Simulation summary

Bi<sub>3</sub>SbSe<sub>3</sub>Te<sub>3</sub>, two-dimensional crystal by PBEsol → hole effective mass (harmonic mean over directions) 0.443 mₑ
BaHfCCl (R3m), (11-20) surface, 7.1 Å film by PBEsol (remark: doubtful: it includes the strain energy of another functional's geometry) → surface energy γ 0.9 J/m2